1. Se8TeO3 (C2): r2SCAN+rVV10 reflectance at 589 nm 33.89 %, refractive index at 589 nm 3.662, extinction coefficient at 589 nm 0.650, refractive index at 193 nm 1.535, extinction coefficient at 193 nm 1.046
2. NbMoSiGe3 (Amm2): GGA-PBEsol reflectance at 589 nm 56.55 %, refractive index at 589 nm 4.820, extinction coefficient at 589 nm 3.241, refractive index at 193 nm 1.860, extinction coefficient at 193 nm 3.837